Crystal	System	Theory	Remark	Result
clean (100) surface of silicon with p(2×2) ordering of buckled dimers	surface Si atom (bonded to 3 Si, and to O of the adsorbate; 0.3 Å below the adsorbate-free surface's top heavy atom) beside intact adsorbed Co(CO)3(NO), coverage 0.85 × 10¹⁴ cm⁻²	PBEsol ΔSCF on r²SCAN+rVV10 geometries	its lab check passed, but had no case like this	Si 2p3/2 core-electron binding energy (CEBE) from the adsorbate-free substrate's vacuum level on a scale anchored to one measured line 104.99 eV; Si 2p3/2 binding energy shift relative to the substrate peak 0.65 eV
a-Si3N4 with 4.3 NH2/nm² and 4.3 NH/nm²	surface Si atom (bonded to 4 N, and to N of the adsorbate; 1.7 Å below the adsorbate-free surface's top heavy atom) beside intact adsorbed pyridine, coverage 0.86 × 10¹⁴ cm⁻²	HSE06 ΔSCF on r²SCAN+rVV10 geometries	its lab check passed, but had no case like this; one small patch, and a learned potential made the glass; the surface is metastable, as it has a lower form	Si 2p3/2 core-electron binding energy (CEBE) from the adsorbate-free substrate's vacuum level on a scale anchored to one measured line 105.48 eV; Si 2p3/2 binding energy shift relative to the substrate peak 0.21 eV
bare NiSi(010), in the setting Pnma, whose b is the shortest axis	surface Si atom (bonded to 4 Ni and Si, and to C of the adsorbate; level with the adsorbate-free surface's top heavy atom) beside intact adsorbed COS, coverage 0.89 per nm²	PBEsol ΔSCF on r²SCAN+rVV10 geometries	its lab check passed, but had no case like this; the thin slab distorts; the surface is metastable, as it has a lower form	binding energy Eb of the silicon 2p3/2 level with respect to the Fermi energy after calibration to one experimental line 99.39 eV; Si 2p3/2 binding energy shift relative to the substrate peak -0.38 eV
α-cristobalite SiO2(101) with 4.9 Cl per nm²	surface Si atom (bonded to 3 O and Cl; 2.4 Å below the surface's top heavy atom; one of 4 alike)	r²SCAN ΔSCF on r²SCAN+rVV10 geometries	its lab check passed, but had no case like this	Si 2p3/2 photoelectron peak position on a vacuum-referenced binding-energy scale calibrated with one experimental line 109.21 eV; Si 2p3/2 binding energy shift relative to the substrate peak 0.17 eV; initial-state Si 2p3/2 chemical shift referenced to the substrate signal 0.24 eV; final-state contribution to the Si 2p3/2 core-level shift relative to the substrate peak -0.07 eV
bare CoSi2(111), ending in a Si-Co-Si trilayer	surface Si atom (bonded to 3 Co, and to O of the adsorbate; 0.1 Å above the adsorbate-free surface's top heavy atom) beside intact adsorbed HCHO, coverage 0.91 per nm²	r²SCAN ΔSCF on r²SCAN+rVV10 geometries	its lab check passed, but had no case like this	binding energy Eb of the silicon 2p3/2 level with respect to the Fermi energy after calibration to one experimental line 99.54 eV; Si 2p3/2 binding energy shift relative to the substrate peak 0.15 eV; initial-state Si 2p3/2 chemical shift referenced to the substrate signal 0.21 eV; final-state contribution to the Si 2p3/2 core-level shift relative to the substrate peak -0.06 eV
bare, unpassivated (0001) surface of the α polymorph of Al2O3	Si atom (in Cl3Si; bonded to 3 Cl, and to O of the surface) of reacted SiCl4 (split into Cl3Si (on Al and O) and Cl (on Al)), coverage 0.73 × 10¹⁴ cm⁻²	r²SCAN ΔSCF on r²SCAN+rVV10 geometries	its lab check passed, but had no case like this; other products may be lower	Si 2p3/2 core-electron binding energy (CEBE) from the adsorbate-free substrate's vacuum level on a scale anchored to one measured line 108.91 eV